Simulation summary

With DFT-PBE, we obtain for the (010) surface of RuTeSe (space group Pmn21) (6.2 Å film) a workfunction of 4.68 eV.
With DFT-PBEsol, we obtain for the (100) surface plane of RbHg2 (space group Imma) (5.3 Å film) a workfunction of 2.70 eV.
Calculations on the (11-20) surface plane of WMoN2 (space group P3m1) (4.2 Å film) with DFT (r2SCAN) yield a workfunction of 4.08 eV.
With WC, we obtain for the (11-20) surface of theta-TaN (space group P-6m2) (13.2 Å film) a workfunction of 4.49 eV. In the lab, TaN (phase not stated) shows a work function of 4.3 eV (film, approximate, gate metal).
Calculations on a freestanding sheet of Mo2ReS5Se (space group Cm) (1 layer) with optB88-vdW (remark: doubtful) yield a workfunction of 4.46 eV.
Calculations on the (110) surface of InGa (space group Pm-3m) (7.5 Å film) with DFT-PBEsol yield a workfunction of 4.10 eV.
With DFT-PBE, we obtain for the (0001) surface plane of Fe2PtNi9 (space group P-3m1) (18.6 Å film) a workfunction of 5.05 eV.
With DFT-PBE, we obtain for a (001) slab of MgZnO2 (about 9 Å thick ({100} on the underlying cubic axes), with Cu for the outermost Zn) a workfunction of 4.81 eV.